Computed values

1. amorphous Al2O3 with 7.2 OH/nm², inhibitor layer of hexamethyldisilazane (bound by SiMe3(NHSiMe3) + H* → SiC3H9* + SiC3H11N), surface cell area 1.11 nm²: ωB97M-V//r2SCAN+rVV10 (remark: r2SCAN+rVV10 missed its lab check on layers' densities and losses; one patch of a glass that a learned potential made; the slab has a lower form; this layer may not form) full-layer coverage, until sites run out or further molecules gain over 0.5 eV less than the first 2.7 molecules per nm²
2. amorphous SiO2 with 4.1 OH per nm², inhibitor layer of FC6H4NH2 (bound by FC6H4NH2 + OH* → C6H5NF* + H2O), 1.45 nm² cell: ωB97M-V//r2SCAN+rVV10 (remark: r2SCAN+rVV10 missed its lab check on layers' densities and losses; one patch of a glass that a learned potential made; the full layer is unfavourable at 200 °C and 100 Pa; the slab has a lower form; this layer may not form) full-layer coverage, until sites run out or further molecules gain over 0.6 eV less than the first 3.4 molecules per nm²
3. HfO2 (amorphous, bare surface), inhibitor layer of aniline (bound by aniline → C6H6N* + H*), surface cell area 1.19 nm²: r2SCAN+rVV10 (remark: this method missed its lab check on layers' densities and losses; one patch of a glass that a learned potential made) full-layer coverage, until sites run out or further molecules gain over 0.5 eV less than the first 1.7 molecules per nm²
4. bare Ru(0001), inhibitor layer of (dimethylamino)dimethyl(3,3,3-trifluoropropyl)silane (bound by SiMe2(C2H4CF3)(NMe2) → SiC7H15NF3* + ½ H2), 1.57 nm² cell: optB88-vdW//r2SCAN+rVV10 (remark: r2SCAN+rVV10 missed its lab check on layers' densities and losses) full-layer coverage, until sites run out or further molecules gain over 1.3 eV less than the first 2.5 molecules per nm²
5. clean Cu(111) surface, inhibitor layer of bis(dimethylamino)dimethylsilane (bound by SiMe2(NMe2)2 → SiC6H17N2* + ½ H2), surface cell area 1.48 nm²: optB88-vdW//r2SCAN+rVV10 (remark: r2SCAN+rVV10 missed its lab check on layers' densities and losses; the full layer is unfavourable at 200 °C and 100 Pa; this layer may not form) full-layer coverage, until sites run out or further molecules gain over 0.5 eV less than the first 2.7 molecules per nm²
6. clean W(110) surface, inhibitor layer of 1,3-dimethylimidazol-2-ylidene (bound by IMe → C5H7N2* + ½ H2), surface cell area 1.48 nm²: rev-vdW-DF2//r2SCAN+rVV10 (remark: r2SCAN+rVV10 missed its lab check on layers' densities and losses; the full layer is bonded otherwise than a lone molecule) full-layer coverage, until sites run out or further molecules gain over 2.0 eV less than the first 3.4 molecules per nm²
7. amorphous Si3N4 film surface with NH2 and NH site densities of 4.3 and 4.3 nm⁻², respectively, inhibitor layer of HCOOH (bound by HCOOH + NH2* → CHO2* + NH3), surface cell area 1.16 nm²: r2SCAN+rVV10 (remark: this method missed its lab check on layers' densities and losses; one patch of a glass that a learned potential made; the slab has a lower form) full-layer coverage, until sites run out or further molecules gain over 0.6 eV less than the first 4.3 molecules per nm²